Calculated properties

| formula | symmetry | system | theory | remark | result |
|---|---|---|---|---|---|
| TiI4/AlCl3/H2 thermal ALD process for TiAl on Al-terminated γ-TiAl(110) | - | doses: 10 Pa for 2 s then 100 Pa for 10 s then 100 Pa for 10 s, with 5 s purges | a mean-field microkinetic model on RPBE//rev-vdW-DF2 (worse than guessing on published processes) | this model missed its lab check; saturation is unsure, as dense layers rebuild the surface; no growth of TiAl; that may be false, as this functional puts deposition too far uphill | net Al atom uptake per ALD cycle at 100 °C 0.00 atoms/nm²; net Ti atom uptake per ALD cycle at 100 °C 0.00 atoms/nm²; net Al atom uptake per ALD cycle at 200 °C -0.037 atoms/nm²; net Ti atom uptake per ALD cycle at 200 °C -0.038 atoms/nm² |
| amorphous InGaZnO4 (cooled at 270 K/ps) | - | Ga atom (neighbours O at 1.82, 1.86, 1.86 and 1.86 Å; nearest metal Zn at 2.97 Å; 4.38 Å from the defect) at an O vacancy (charge +1; the missing O was bonded to 2 In and 1 Zn; nearest metals Zn at 1.9 Å, In at 2.2 Å, In at 2.5 Å, Zn at 2.8 Å and Zn at 3.1 Å) | r2SCAN | a learned potential made the glass; this form is never the stable one in HSE06 | s-channel spin population in the atom's projector augmented-wave sphere 0.002 electrons; p component of the local spin magnetization in the PAW sphere 0.002 electrons; d spin density integrated over the atom's PAW sphere 0.002 electrons |
| (101) face of α-cristobalite (SiO2) bearing 4.9 silicon–hydrogen bonds per square nanometer | - | reaction Si-H* + SiMe3(NMe2) → Si-NMe2* + SiHMe3 (SiMe3(NMe2) = (dimethylamino)trimethylsilane), 10 Pa gas pressure, 1.63 nm² cell | transition-state theory on r2SCAN+rVV10 | this method missed its lab check on sticking probabilities | base-10 logarithm of the per-site net rate in s⁻¹ at 150 °C, assuming no competing reactions -15.7; base-10 logarithm of the per-site net rate in s⁻¹ at 250 °C, assuming no competing reactions -13.3; base-10 logarithm of the per-site net rate in s⁻¹ at 350 °C, assuming no competing reactions -11.6; base-10 logarithm of the per-site net rate in s⁻¹ at 450 °C, assuming no competing reactions -10.3 |
| molybdenum bromide (MoBr3) | P63/mcm | - | rev-vdW-DF2 | not checked against measurements; has imaginary modes; open d shells are described poorly without a U | ΔHf(298 K) from Mo(s) and Br2(g, 1 bar), harmonic approximation -0.759 eV atom⁻¹ |
| amorphous In-Ga-Zn oxide (In:Ga:Zn = 1:1:2) | - | Zn atom (bonded to 5 O; 3.31 Å from the defect) at an O vacancy (charge 0; the missing O was bonded to 2 Ga and 1 Zn; nearest metals Ga at 1.5 Å, Ga at 1.8 Å, Ga at 3.2 Å, Zn at 3.3 Å and Zn at 3.4 Å) | r2SCAN | not checked against measurements; a learned potential made the glass; includes a lasting rearrangement of the glass; with the core hole its sign may differ | initial-state ΔBE(Zn 1s) vs. the Zn mean in the defect-free film -0.19 eV; initial-state Zn 1s core-level binding energy shift relative to the same atom in the defect-free structure 0.04 eV |
| hydroxylated monoclinic ZrO2(-111) surface (4.5 bridging OH/nm²) | - | C atom (in C5H7O2; bonded to O and 2 C; one of 2 alike) of reacted acetylacetone (enol) (split into C5H7O2 (on Zr) and H (on O)), at a coverage of 0.75/nm² | r2SCAN ΔSCF on r2SCAN+rVV10 geometries | its lab check passed, but had no case like this; other products may be lower; less sure, as electrons probably drifted into a level that the hole pulls down | C 1s core-level binding energy (CLBE, from the surface's pre-adsorption vacuum level, aligned to one measured peak) 291.71 eV |
| F interstitial in amorphous In-Ga-Zn-O (In:Ga:Zn = 1:3:2) | - | Q = -1, fluoride ion, CN = 3, r(Zn–F) = 2.04 Å, r(In–F) = 2.22/2.23 Å | r2SCAN | a learned potential made the glass | harmonic frequency of the defect's highest localized mode with the host clamped 394 cm⁻¹; Bader charge q_Bader of that F -0.79 e |
| bare Mo(110) slab | - | reaction MoOF4 → MoOF3* + F* at a full inhibitor layer of bis(dimethylamino)dimethylsilane (bound by SiMe2(NMe2)2 → SiC6H17N2* + ½ H2; 2.0 per nm²), 10 Pa gas pressure, 1.54 nm² cell | transition-state theory on optB88-vdW//r2SCAN+rVV10 | not checked against measurements; its electronic state is in doubt; the inhibitors move aside, over an unknown barrier; with estimated vibrations | kB T² d ln k/dT for the reaction from the adsorbed state at 400 °C 0.30 eV; decadic logarithm of the rate coefficient in s⁻¹ for reaction out of the adsorbed state at 400 °C 11.0; log10 of the reverse rate constant in s⁻¹ at 400 °C 9.6; log10 of the gross forward rate per site in s⁻¹ at 400 °C, not corrected for the reverse reaction 4.2 |
| intermediate of the gas-phase ligand exchange Al(N(CH3)2)3 + Al(CH3)3 → Al(N(CH3)2)2(CH3) + Al(N(CH3)2)(CH3)2 | - | singlet, both breaking and forming bonds present | r2SCAN-D4//ωB97X-D3(BJ) | not checked against measurements | ΔH(298 K) relative to separated reactants -150.2 kJ/mol |
| bulk solid phase of ZrF4 | C2/c | etch reaction ZrF4(s) + HCOOH(g) → ZrF3(HCOO)(g) + HF(g) | rev-vdW-DF2//r2SCAN+rVV10 | only r2SCAN+rVV10 has a lab check's verdict | ΔE_overall per atom removed 2.18 eV |
| unpassivated Ru(0001) surface | - | reaction TiCl4 → TiCl3* + Cl* (dissociative adsorption), surface supercell of 1.01 nm² | r2SCAN+rVV10 | other bonds change too; the saddle covers only a later part of the step | net charge of the reacting Ru atom from Bader analysis of the transition state -0.06 e; net charge of the reacting Ti atom from Bader analysis of the transition state 1.58 e; net charge of the reacting Cl atom from Bader analysis of the transition state -0.50 e |
| amorphous indium-gallium oxide (1:1 In:Ga) | - | H atom (neighbours In at 1.83 Å (which has 5 O); nearest O at 2.53 and 2.68 Å) at interstitial H (charge -1; as H on metal; nearest metals In at 1.8 Å, Ga at 2.3 Å, Ga at 2.9 Å, In at 3.0 Å and Ga at 3.2 Å) | HSE06 on r2SCAN geometries | such values missed their lab check, which had only other elements; a learned potential made the glass; usually not the lowest form at this charge | nuclear quadrupole coupling constant C_Q of ²H 0.043 MHz; η (EFG) 0.17 |